Computed values

compound & space group & case & method & remark & result & measured \\
\hline
cubic HfO$_6$Sr$_2$Ti & Fm-3m & +2.4% biaxial (111) strain at constant perpendicular cell length & GGA-PBE & - & hole eff. mass (directional harmonic avg.) 1.298 m_e; strain-induced change in total energy 16.93 meV per atom; average in-plane normal stress (+ tensile, − compressive) 8.440 GPa & - \\
cubic BiF$_6$HgTl$_2$ & Fm-3m & - & PET-MAD-S 1.6 (machine-learned potential) & - & ΔH$_f$ -1.9 eV/atom & - \\
orthorhombic GaInSe$_2$ & I222 & - & SCAN & - & calculated VBM–CBM gap 0.2 eV & - \\
MgO & - & +3% biaxial (001) strain at constant perpendicular cell length & RPBE+D3 & - & average electron effective mass 0.33 m_e & - \\
zinc-blende InP & F-43m & - & GGA-PBEsol & - & a 5.879 Å; density 4.766 g/cm³; average nearest-neighbor distance 2.546 Å; shortest center-to-vertex distance in the In coordination polyhedron 2.546 Å; longest In–X distance (X = first-shell neighbor) 2.546 Å & a = 5.87 Å (cubic, single crystal), density = 4.78 g/cm³ (zincblende) \\
NiAuIn & P63/mmc & - & PW91 & - & DOS within ~0.2 eV of E$_F$ 0.560 states/eV per atom & - \\
rhombohedral La$_3$O$_6$Sc & R-3 & - & WC & doubtful: it includes the strain energy of another functional's geometry & ΔH$_f$ -3.5 eV/atom & - \\
monoclinic As$_2$In$_4$NP & Cm & - & LDA & doubtful: it includes the strain energy of another functional's geometry & ΔH$_f$ -0.1 eV/atom & - \\